When a Ta-for-Sc substitution (TaSc) (site 3 of 3) in rhombohedral Sc5Ti3N8 in R-3m, no. 166 (1 in 10) is calculated with PET-MAD-S 1.6 (machine-learned potential), the substitution energy is 1.93 eV.
We ran HSE06 on orthorhombic In2AlP3 in Cmc21, no. 36 and found that its computed direct band gap is 2.084 eV.
When a (100)-oriented surface of orthorhombic Ca2HfO4 in Pbam, no. 55 (8.5 Å film) is calculated with GW (G0W0 from r2SCAN), the computed direct band gap is 4.016 eV.
When a W-for-Ti substitution (WTi) in B11 TiAg in P4/nmm, no. 129 (1 in 16) is calculated with SCAN (remark: doubtful: it includes the strain energy of another functional's geometry), the substitution energy is 1.33 eV.
We ran SevenNet-l3i5 (machine-learned potential) on tetragonal CaNi2In2 in I4/mmm, no. 139 and found that its C44 is 17.74 GPa, its Poisson's ratio (Hill) is 0.395, its longitudinal acoustic velocity (polycrystalline average) is 4.018 km/s, its vt (polycrystal) is 1.673 km/s and its θD^el is 206.5 K.
We ran r2SCAN50 on a Sb-for-Se substitution (SbSe) (6-fold site) in triclinic Cs2Se2O5 in P1, no. 1 (1 in 6) (remark: doubtful) and found that its computed max. energy gap near EF is 5.190 eV.
We ran LDA on Cd substituting for Al in Au7Al3 in P63mc (1 in 12) (remark: doubtful: it includes the strain energy of another functional's geometry) and found that its substitution energy is 0.75 eV.
When an Al-for-Ga substitution (AlGa) in tetragonal Sc2ZnGa in P4/mmm, no. 123 (1 in 8) is calculated with PET-OMat-S (machine-learned potential), the substitution energy is 0.35 eV.